Calculated properties

HSE06 predicts that Li3Ta2NbO9 [Cmmm] has an enthalpy of formation of -2.60 eV per atom.
HSE06 predicts that MgCd3STe3 [Amm2] has an enthalpy of formation of -0.71 eV per atom.
r2SCAN gives Ra2LaOsO6 [Fm-3m] (remark: not the ground state) an enthalpy of formation of -2.63 eV per atom.
HSE06 gives YNiMnZn [R3m] an enthalpy of formation of -0.19 eV per atom.